Computed values

Calculations on the reaction Zr(NMe2)* + F* + Ga(NMe2)3(g) → Zr(NMe2)2* + GaF(NMe2)2(g) at the added Zr atom (originally bonded to 6 F) on β-ZrF4(100) plus one ZrF4 formula unit (cell area 1.54 nm²) with rev-vdW-DF2//r²SCAN+rVV10 (remark: not checked against measurements; a state may be metastable) yield a ligand-uptake reaction energy of 0.29 eV.
With ωB97M-V//r²SCAN+rVV10, we obtain for the reaction Al(C2H5)* + F* + C2H6(g) → Al(C2H5)2* + HF(g) at a top Al atom (originally bonded to 5 F) on amorphous-phase AlF3 (cell area 1.39 nm²) (remark: not checked against measurements; a state may be metastable; one site of one small amorphous model) a ligand-uptake reaction energy of 3.10 eV.
Calculations on the reaction Ga(CH3)* + F* + Al(CH3)3(g) → Ga(CH3)2* + AlF(CH3)2(g) at a top Ga atom (originally bonded to 6 F) on GaF3(01-12) surface at a six-coordinate site (cell area 2.01 nm²) with r²SCAN+rVV10 (remark: not checked against measurements; a state may be metastable) yield a ligand-uptake reaction energy of -0.26 eV.
Calculations on the reaction Al(NMe2)* + F* + Ga(NMe2)3(g) → Al(NMe2)2* + GaF(NMe2)2(g) at a top Al atom (originally bonded to 3 O and 3 F) on fluorinated α-Al2O3(0001), with 15.3 F per nm² (1.37 nm² cell) with ωB97M-V//r²SCAN+rVV10 (remark: not checked against measurements; a state may be metastable) yield a ligand-uptake reaction energy of 1.86 eV.